compound  space group  method  E_form [eV/atom]
calcium silver copper phosphide (Ca2AgCuP2)  P-6m2  LDA  -0.85
TaPt2Ag  I4/mmm  LAK  -0.38
silver platinum antimonide (AgPtSb)  F-43m  mBEEF  -0.29
gold(III) phosphate (AuPO4)  C2/c  LDA  -1.60